Computed values

crystal; space group; method; theoretical band gap [eV]
Ga5Hf15Sn4; Cmcm; DFT (r2SCAN); 0.0